When Te at a substitutional site in diamond cubic silicon (total magnetic moment 0 μB for q = +2 and 1 μB for q = +1) is calculated with HISS (remark: such values missed their lab check), the vertical photoluminescence energy for electron capture at charge +2 is 0.38 eV, the vertical electron photoionization energy of the defect in charge state +1 is 0.44 eV, the vertical emission energy for radiative hole capture at charge state +1 is 0.98 eV and the vertical photoionisation energy for hole release from charge state +2 is 1.04 eV.
When Ta at the Hf position in monoclinic hafnium oxide (total magnetic moment 1 μB for q = 0 and 2 μB for q = -1) is calculated with r2SCAN (remark: the host also self-traps holes; such energies were too low in their lab check), the vertical emission energy for radiative hole capture at charge state -1 is 3.61 eV.
We ran DD-r2SCAN on a C vacancy paired with a Si vacancy in 4H-silicon carbide (P63mc) (Si at the h site, C at the k site, total moment 2 μB for q = 0 and 1 μB for q = -1, metastable geometry for q = -1) (remark: the spin is unsure; such values missed their lab check) and found that its vertical photoluminescence energy for electron capture at charge 0 is 0.97 eV, its vertical electron photoionization energy of the defect in charge state -1 is 1.68 eV, its vertical emission energy for radiative hole capture at charge state -1 is 1.82 eV and its vertical photoionisation energy for hole release from charge state 0 is 2.54 eV.
We ran HSE06 on a Ga vacancy paired with H at an interstitial site in InGaZnO4 (IGZO) (P2/m) (cation-ordered cell, M = 0 μB at charge 0, M = 1 μB at charge -1, metastable structure in charge state 0) (remark: one charge is never the lowest (negative U); a lower electronic state was found; one charge would lose its carrier to a band; such energies were too low in their lab check) and found that its vertical photoluminescence energy for electron capture at charge 0 is 2.42 eV and its vertical photoionisation energy for hole release from charge state 0 is 0.60 eV.